Computed values

[MACE-MPA-0 (machine-learned potential)] Hg2SnGeAs2P2 [C2], 1 + 1 superlattice: elastic-constant Debye temperature TD = 161.2 K
[DFT (r2SCAN)] rhombohedral KNbO3: E_onset (α = 10 μm⁻¹) = 3.706 eV, n(589 nm) = 2.375, imaginary part of the refractive index at 589 nm = 0.000 [observed: KNbO3 (Amm2): refractive index 2.3]